Calculations on monoclinic ICl (P2_1/c, monoclinic) with DFT-r2SCAN yield a cohesion energy of 1.47 eV/atom.

With diffusion Monte Carlo, we obtain for wolframite-type MgWO4 (on the r2SCAN structure) a cohesion energy of 6.00 eV/atom.

Calculations on L12 TaRh3 (Pm-3m, cubic) with DFT-r2SCAN yield a cohesion energy of 6.72 eV/atom.

With RPA, we obtain for tetragonal Nb5Ga3 (I4/mcm, tetragonal) (on the r2SCAN structure) a cohesion energy of 5.78 eV/atom.

Calculations on tetragonal PdS (on the r2SCAN structure) with RPA yield a cohesion energy of 3.57 eV/atom. Experimentally, PdS (P42/m) has a cohesive energy of 724 kJ/mol, or 3.75 eV per atom (heats of formation).

Calculations on cubic Sr(NO3)2 (Pa-3, cubic) with DFT-r2SCAN yield a cohesion energy of 4.30 eV/atom.

Calculations on In6S7 (P21/m) with r2SCAN+rVV10 yield a cohesion energy of 3.60 eV/atom.

Calculations on hexagonal Mn5Si3 (P63/mcm) (on the r2SCAN structure) with RPA yield a cohesion energy of 3.52 eV/atom.

With DFT-r2SCAN, we obtain for Ag2MoI4O14 (C2/c) a cohesion energy of 3.30 eV/atom.

Calculations on OsO2 (P42/mnm) with DFT-r2SCAN yield a cohesion energy of 5.61 eV/atom. As measured, OsO2 (P42/mnm) has a cohesive energy of 5.47 eV per atom (heats of formation).

With DFT-r2SCAN, we obtain for perovskite CaSnO3 a cohesion energy of 5.25 eV/atom.

Calculations on CsCl-type LuIr with DFT-r2SCAN yield a cohesion energy of 6.69 eV/atom.

Calculations on cubic HgCr2S4 (Fd-3m, cubic) with r2SCAN+rVV10 yield a cohesion energy of 3.80 eV/atom.

Calculations on tetragonal Hf2Au (I4/mmm, tetragonal) with r2SCAN+rVV10 yield a cohesion energy of 6.19 eV/atom.

With DFT-r2SCAN, we obtain for monoclinic TaPt3 (P2_1/m, monoclinic) a cohesion energy of 6.98 eV/atom.

With diffusion Monte Carlo, we obtain for monoclinic H3PO4 (P2_1/c, monoclinic) (on the r2SCAN+rVV10 structure) a cohesion energy of 4.32 eV/atom. Experimentally, it has a cohesive energy of 3243.3 kJ/mol (enthalpy of atomisation at 298.15 K).